transition-state theory on ωB97M-V//r²SCAN+rVV10 with a CCSD(T) cluster correction gives the reaction H2(g) + Cl* → H* + HCl(g) (exchange with a surface group; the two bonds swap partners) at a surface Si atom on Cl/Si(001)-(2×1) (2.36 nm² cell) (remark: not checked against measurements) a common logarithm of the barrier-crossing frequency per free site, in s⁻¹, from the gas at 1 Torr and 400 °C of -11.9, a common logarithm of the barrier-crossing frequency per free site, in s⁻¹, from the gas at 1 Torr and 600 °C of -8.2, a common logarithm of the barrier-crossing frequency per free site, in s⁻¹, from the gas at 1 Torr and 800 °C of -5.8 and a common logarithm of the barrier-crossing frequency per free site, in s⁻¹, from the gas at 1 Torr and 1000 °C of -4.2. binary-encounter-Bethe (BEB) theory on Hartree-Fock orbitals with an ωB97M-V threshold gives gaseous WSCl2 (name: dichlorosulfidotungsten) (remark: not checked against measurements; Hartree-Fock's electronic state may differ from DFT's; a ground state's spin is unsure) a total cross section for ionization by electron impact at 10 eV of 0.110 Å², a total cross section for ionization by electron impact at 12 eV of 0.396 Å², a total cross section for ionization by electron impact at 15 eV of 1.96 Å², a total cross section for ionization by electron impact at 20 eV of 5.53 Å², a total cross section for ionization by electron impact at 30 eV of 9.91 Å² and a total cross section for ionization by electron impact at 50 eV of 13.2 Å². G₀W₀@r²SCAN + r²SCAN relaxation energies gives a Nb-on-C substitution in 3C-SiC (remark: less sure for a partly filled d or f shell; a charge may not be stable; not converged with the cell's size; not checked against measurements) a (2+/1+) CTL above the VBM of 0.89 eV. RPBE ΔSCF on r²SCAN+rVV10 geometries gives an N atom (bonded to 2 C and Si, and to Ru of the surface) of intact adsorbed SiMe3(NMe2) on bare RuAl(110) (coverage 1.00 per nm²) (remark: its lab check passed, but had no case like this) an EB(N 1s) (EF = 0, calibrated to one experimental line) of 399.34 eV. DFT-HSE06 gives wurtzite AlN co-doped with Mg (37.5% of cation sites) and W (12.5% of cation sites) (stress-free, one quasi-random Al24Mg18W6N48 cell) a vL along c at constant D of 6.68 km/s. CCSD(T)//ωB97X-D3(BJ) gives the gas-phase dissociative electron attachment e⁻ + TaCl(OMe) → TaCl⁻ + OCH3 (remark: not checked against measurements; a ground state's spin is unsure) a thermochemical onset at 0 K of 4.31 eV. ωB97M-V//ωB97X-D3(BJ) gives gaseous Rh(acac)(C2H4)2 (name: (acetylacetonato)bis(ethylene)rhodium) (remark: not checked against measurements; spin-contaminated) a vertical photodetachment energy of the anion of 2.53 eV. r²SCAN+rVV10 predicts that BCl₃ on F- and NH-terminated β-Si₃N₄(0001) (6.0 and 6.0 per nm², respectively) (coverage 0.67 per nm², intact) has an energy cost of deforming the surface to its adsorbed geometry of 0.00 eV, a deformation energy of the adsorbate of 0.00 eV, an interaction energy of adsorbate and substrate frozen in their adsorbed geometries of -0.39 eV, a non-local van der Waals contribution to the adsorption energy of -0.24 eV, a change in zero-point energy upon adsorption of 0.01 eV and a maximum harmonic frequency of the adsorbate of 962 cm-1.